{"compound": "monoclinic ZrO2", "space_group": "P2_1/c", "system": "N_O–Cl_O complex, charge +3, spin 1/2, on the O site with 3 Zr at a mean 2.09 Å and the O site with 3 Zr at a mean 2.09 Å, about C1 symmetry, nucleus: Zr with 7 O at 2.03 to 2.28 Å, 3.1 Å from the atom with the most spin", "method": "HSE", "remark": "the isotropic part is numerically unsure by about 3 MHz; the isotropic part lacks core polarization", "isotropic hyperfine parameter a for zirconium-91 [MHz]": -19.3}